Computed values

Compound	Space group	Case	Method	Remark	Surface energy [J/m²]	observed
rhombohedral ordered InAs0.5Sb0.5	No. 160	(11-20)-oriented surface, 8.9 Å film	PET-OMat-S (machine-learned potential)	-	0.36	-
alpha-GeTe	R3m	(11-20) surface, 12.5 Å film	BLYP	doubtful: it includes the strain energy of another functional's geometry	-0.07	-
FeB-type titanium monosilicide	-	(100)-oriented surface, 9.7 Å film	LDA	-	2.77	-
WCu	P4/mmm	(110) surface, 7.5 Å film	GGA-PBE	-	2.34	-
monoclinic AlIn2PSb2	No. 8	(010)-oriented surface, 4.4 Å film	PBE+D3(BJ)	doubtful: it includes the strain energy of another functional's geometry	0.57	-
body-centered cubic potassium metal	-	(001)-oriented surface, 7.8 Å film	LDA	-	0.27	K (bcc, Im-3m): mean surface energy 0.149 J/m²
monoclinic ordered Hf0.5Zr0.5O2	No. 12	(100)-oriented surface, 11.8 Å film	GGA-PBE	doubtful: the cell's symmetry or starting geometry may have kept it from a lower structure	0.85	-
antifluorite K2PtCl6	Fm-3m	(111) surface, 17.3 Å film	MACE-MPA-0 (machine-learned potential)	-	0.06	-
cubic sodium tetrathiophosphate	-	(001)-oriented surface, 10.4 Å film	PET-OMat-S+D3(BJ) (machine-learned potential)	-	0.48	-
cubic Li2PtSb	No. 216	(110)-oriented surface, 4.5 Å film	GGA-PBEsol	doubtful: it includes the strain energy of another functional's geometry	0.76	-
cubic yttrium(II) oxide (YO)	No. 225	(001)-oriented surface, 12.1 Å film	SevenNet-0 (machine-learned potential)	-	0.69	-
monoclinic Ge2NbSi2Ti	No. 5	(100)-oriented surface, 4.3 Å film	GGA-PBE	doubtful: it includes the strain energy of another functional's geometry	1.41	-
hexagonal IrRu	No. 187	(11-20)-oriented surface, 6.8 Å film	GGA-PBEsol	-	3.70	-
CsCl-type HfOs	-	(110)-oriented surface, 6.8 Å film	GGA-PBE	doubtful: it includes the strain energy of another functional's geometry	2.59	-
cubic BiMg3	No. 221	(111)-oriented surface, 7.9 Å film	PET-MAD-S 1.6 (machine-learned potential)	-	0.49	-
monoclinic AlInN4Sc2	No. 12	(010)-oriented surface, 4.8 Å film	PET-MAD-S 1.6 (machine-learned potential)	-	2.69	-
tetragonal ordered Cs0.5Na0.5Au	No. 123	(110)-oriented surface, 8.3 Å film	SevenNet-l3i5 (machine-learned potential)	-	0.15	-
L21 Fe2SnTi	-	(110)-oriented surface, 4.2 Å film	GGA-PBE	doubtful	1.74	-
trigonal CdMg2O4Zn	No. 156	(11-20)-oriented surface, 5.0 Å film	GGA-PBE	-	0.97	-
wurtzite indium(III) antimonide	-	(10-10)-oriented surface, 4.0 Å film	LDA	doubtful: it includes the strain energy of another functional's geometry	0.41	-
L12 Co3Ta	No. 221	(111)-oriented surface, 10.5 Å film	PET-MAD-S 1.6 (machine-learned potential)	-	3.08	-
orthorhombic S4SnZr	No. 74	(110)-oriented surface, 7.6 Å film	SevenNet-l3i5 (machine-learned potential)	-	0.35	-
hexagonal In3Sr	No. 194	(0001)-oriented surface, 5.0 Å film	WC	doubtful: it includes the strain energy of another functional's geometry	0.59	-
rhombohedral AuMn2NiSb2	No. 160	(11-20)-oriented surface, 8.6 Å film	GGA-PBEsol	-	1.07	-